First-principles data

| crystal | space group | functional | remark | formation energy [eV per atom] |
|---|---|---|---|---|
| Ga<sub>6</sub>InP<sub>7</sub> | R3, #146 | DFT (r2SCAN) | - | -0.50 |
| HgNa<sub>2</sub>S<sub>2</sub>SnTe<sub>2</sub> | Fmm2, #42 | DFT-LDA | doubtful: it includes the strain energy of another functional's geometry | -0.52 |
| YIr2B2 | Fddd | SCAN | doubtful: it includes the strain energy of another functional's geometry | -0.87 |
| BNPbPd | P4/nmm, #129 | DFT-LDA | doubtful: it includes the strain energy of another functional's geometry | -0.13 |
| H<sub>4</sub>La<sub>2</sub>Se | R-3m, #166 | DFT (r2SCAN) | - | -1.17 |
| Hf4FeGa | P4/mcc | DFT-LDA | doubtful: it includes the strain energy of another functional's geometry | -0.33 |
| MgHf2Ni4Al | P-3m1 | hybrid DFT (HSE06) | doubtful: it includes the strain energy of another functional's geometry | -0.48 |
| NbS<sub>2</sub>Se<sub>2</sub>Sn | P-3m1, #164 | r2SCAN+rVV10 | - | -0.76 |
| Al<sub>3</sub>CoCu<sub>3</sub> | R3m, #160 | hybrid DFT (HSE06) | doubtful | -0.14 |
| As<sub>2</sub>BiSc<sub>3</sub> | P6<sub>3</sub>/mmc, #194 | DFT (PBEsol) | - | -1.19 |
| CaGe<sub>2</sub>O<sub>7</sub>Ti | C2, #5 | LAK | doubtful: it includes the strain energy of another functional's geometry | -2.60 |
| In<sub>2</sub>SeTe | P-6m2, #187 | rev-vdW-DF2 | - | -0.37 |
| La<sub>4</sub>O<sub>10</sub>TiZr | Amm2, #38 | DFT-LDA | doubtful: it includes the strain energy of another functional's geometry | -3.63 |
| CdMg<sub>4</sub>Se<sub>8</sub>Zn<sub>3</sub> | C2, #5 | DFT-LDA | - | -0.90 |
| Al<sub>5</sub>AsGaN<sub>5</sub> | P1, #1 | PET-OMAD-S+D3(BJ) (machine-learned potential) | - | -1.01 |
| Ag<sub>4</sub>In<sub>4</sub>S<sub>6</sub>SeTe | P1, #1 | DFT (PBEsol) | - | -0.39 |